We ran r2SCAN meta-GGA on 119Sn Mössbauer spectroscopy of Hf4SnC2Sb (P-6m2, hexagonal) and found that its isomer shift against CaSnO3 or SnO2 (Sn) is 2.01 mm/s, its quadrupole splitting (Sn) is 2.41 mm/s, its field gradient Vzz (Sn) is -29.1 ×10²¹ V/m² and its field gradient's asymmetry (Sn) is 0.00.

We ran r2SCAN meta-GGA on Zr3Ir2PdZn3 (P-62m) and found that its mean Bader basin volume (Zr) is 13.7 Å³, its mean Bader basin volume (Ir) is 24.1 Å³, its mean Bader basin volume (Pd) is 20.2 Å³ and its mean Bader basin volume (Zn) is 14.7 Å³.

We ran r2SCAN meta-GGA on Ca5Ga4 (C2/m, monoclinic) and found that its resistivity times mean free path along worst axis is 45.6 ×10⁻¹⁶ Ω m².

When LiTlGeF6 (P312, trigonal) is calculated with HSE06 hybrid DFT, the calculated band gap is 6.2 eV.

When Rb3PrO3 (Imma, orthorhombic) is calculated with r2SCAN meta-GGA, the nearest neighbours (Pr–O) is 2.25 Å and the nearest neighbours (Rb–O) is 2.72 Å.

We ran r2SCAN meta-GGA on Mg2C3 (Pnnm) and found that its hole mass (along c) is 0.55 m_e, its hole mass (along a) is 1.8 m_e and its hole mass (along b) is 15 m_e.

When Ti5Mn4Ga (P4/mmm, tetragonal) is calculated with r2SCAN meta-GGA, the plasma frequency is 3.40 eV, the rms Fermi velocity is 3.03 ×10⁵ m/s, the resistivity times mean free path is 14.3 ×10⁻¹⁶ Ω m², the lowest plasma frequency is 2.14 eV, the highest plasma frequency is 3.87 eV and the resistivity times mean free path along best axis is 10.8 ×10⁻¹⁶ Ω m².

When CaGd2Cu2Al7 (R-3m, rhombohedral) is calculated with r2SCAN meta-GGA, the nearest neighbours (Cu–Al) is 2.53 Å, the nearest neighbours (Al–Al) is 2.72 Å, the nearest neighbours (Ca–Cu) is 3.19 Å and the nearest neighbours (Gd–Al) is 3.22 Å.

When Ni2ZnGe (P4/mmm) is calculated with r2SCAN meta-GGA, the wavelength (dip in reflectance) is 400 nm and the reflectance (dip in reflectance) is 29 %.

We ran r2SCAN meta-GGA on LaPt2In (P6_3/mmc, hexagonal) and found that its nearest neighbours (Pt–In) is 2.78 Å and its nearest neighbours (La–Pt) is 3.12 Å.

We ran r2SCAN meta-GGA on V6GaSi (Pm-3) and found that its nearest neighbours (V–V) is 2.29 Å, its nearest neighbours (V–Si) is 2.62 Å and its nearest neighbours (V–Ga) is 2.65 Å.

When C6H6CdCl2N4 (P21/c) is calculated with r2SCAN+rVV10 shifted to the HSE06 gap, the refractive index at long wavelengths is 1.82, the electronic permittivity is 3.33, the refractive index at 589 nm is 1.88, the birefringence at long wavelengths is 0.403, the birefringence at 589 nm is 0.489 and the Abbe number is 18.

When C22H16F6N4O8S2U (P-1, triclinic) is calculated with r2SCAN+rVV10, the electron density of states mass is 25 m_e, the effective density of conduction states at 300 K is 3.2e+21 per cm³, the distance to the next conduction band is 0.05 eV, the hole mass is 3.8 m_e, the hole density of states mass is 5.2 m_e and the effective density of valence states at 300 K is 3e+20 per cm³.

We ran r2SCAN meta-GGA on Y4Mg3Pt (P4/mmm, tetragonal) and found that its mean Bader basin volume (Y) is 21.1 Å³, its mean Bader basin volume (Mg) is 28.7 Å³ and its mean Bader basin volume (Pt) is 35.2 Å³.

We ran r2SCAN+rVV10 on K2CdNpS4 (P2/m) and found that its magnetic moment is 0.0 μB/atom.

When Ce3Pa2PuN6 (C2/m) is calculated with r2SCAN meta-GGA, the mean Bader charge (Ce) is 1.51 e, the mean Bader charge (Pa) is 2.23 e, the mean Bader charge (Pu) is 1.62 e and the mean Bader charge (N) is -1.77 e.